Calculated properties

## C<sub>10</sub>H<sub>8</sub>N<sub>8</sub>Pt (C2/c, no. 15)
r2SCAN+rVV10 results
volume: 11 Å³/atom

## BiSc6Se2S3 (C2/m)
r2SCAN results
volume: 20 Å³/atom